{"formula": "Ag (silver)", "sg": "#225", "case": "(001) slab, 12.4 Å thin film", "xc": "RPBE+D3", "calculated bandgap energy [eV]": 0.00, "experiment": "bulk Ag (Fm-3m): band gap = 0 eV (a metal, no gap)"}
{"formula": "Al2B3N5", "sg": "R3m", "case": "Ge substituting for Al (site 2 of 2), 1 in 8", "xc": "HSE06+D3(BJ)", "calculated widest gap in the density of states around E_F [eV]": 3.568, "calculated E_gap (HOMO-LUMO) [eV]": 0.000}
{"formula": "hcp nickel", "case": "(0001) slab, 18.4 Å thin film", "xc": "PBE", "mean nearest-neighbour distance [Å]": 2.476, "z_max − z_min of the slab's atomic positions [Å]": 16.29, "minimum interatomic distance [Å]": 2.470}
{"formula": "rock-salt SnSe", "sg": "Fm-3m", "case": "(001) surface, 17.8 Å film", "xc": "HSE06", "calculated bandgap energy [eV]": 0.37, "experiment": "bulk SnSe (orthorhombic distorted rocksalt): band gap = 0.9 eV"}